First-principles data

Task: estimate the LDA on r2SCAN+rVV10 geometries result for an unsupported (001) nanosheet comprising 6 cationic layers of orthorhombic Pca21-Hf0.5Zr0.5O2 (polar axis c, Hf and Zr in alternate planes, 1×2 cell, with 2 × (OH⁻ added on the positive face and H⁺ added on the negative face), doped with 1 Ta for Hf and 1 N for O per 53 Å² cell, dopants in the outermost cation layer at the polarization's negative face) (remark: the same calculation in r2SCAN+rVV10 missed its lab check).
Answer: segregation energy from the film center, negative if favorable -0.946 eV per Ta

Task: estimate the PBEsol on r2SCAN+rVV10 geometries result for a free-standing (100) film of 6 cation layers cut from polar orthorhombic (Pca21) ZrO2 (polar axis c, 1×2 cell, bare, doped with 1 Ta for Zr and 1 N for O per 51 Å² cell, dopants in the outermost cation layer) (remark: the same calculation in r2SCAN+rVV10 missed its lab check; the doped film is only metastable with the dopants in the middle).
Answer: segregation energy from the film center, negative if favorable -0.569 eV per Ta